Computed values

Calculations on RuAs3 [Im-3] with r²SCAN yield a calculated bandgap energy of 0.00 eV.
Calculations on As1 Bi1 O1 Sr4 [I4mm, #107] with r2SCAN+rVV10 yield a ρ_calc of 5.23 g/cm3, a formation energy ΔEcp relative to the most competing phases of -1 meV atom⁻¹ and a cohesion energy of 4.12 eV atom⁻¹.